Simulation summary

According to HSE06 hybrid DFT, indium substituting for aluminum in A15 Mo3Al (1 in 8) has a density of states within about 0.4 eV of the Fermi energy of 0.369 states/eV per atom.
According to r2SCAN+D3(BJ)-ATM+SOC, neutral gallium on the indium site (site 2 of 2) in orthorhombic ordered In0.375Ga0.625As (Fmm2, No. 42) (32-atom cell, from the pure elements) (remark: doubtful: it includes the strain energy of another functional's geometry) has an E_f of -0.08 eV.
According to mBEEF, a neutral indium vacancy defect (site 2 of 4) in rhombohedral In4Al3P6As (R3m, No. 160) (42-atom cell) (remark: doubtful: the moment doesn't fit the electron count, so bands are partly filled on this k-mesh) has a calculated largest gap near EF of 0.976 eV and a calculated energy separation between the highest filled and lowest empty states of 0.000 eV.
At the PET-MAD-S 1.6 (machine-learned potential) level, the (11-20) surface of GaAlBi2 (R3m) (9.0 Å film) shows a specific surface energy of 0.46 J/m^2.
At the r2SCAN meta-GGA level, the (010) face of monoclinic Ga2V2O7 (C2/m, No. 12) (8.5 Å film) shows a maximum site-projected spin moment of 0.832 Bohr magnetons.
At the r2SCAN meta-GGA level, In8PoS7Se4 (Cm) (close pair) shows a calculated largest gap near EF of 1.410 eV and a calculated energy separation between the highest filled and lowest empty states of 1.410 eV.
At the r2SCAN meta-GGA level, tetragonal Ag4Sn (I4/m, No. 87) shows a lattice parameter a of 6.645 Å, a c lattice constant of 4.192 Å, a theoretical density of 9.873 g/cc, an average distance from each atom to its closest neighbor of 2.931 Å and a mean bond length at the Sn site for 12-fold coordination of 2.977 Å. In experiments on Ag4Sn (Mg type (hP2), P63/mmc), the density is 10 g/cm³.
At the r2SCAN+SOC level, gold substituting for nickel (3-fold site) in rhombohedral SrNi12B6 (R-3m, No. 166) (4.17% Au) shows a density of states within about 0.4 eV of the Fermi energy of 0.477 states/eV per atom.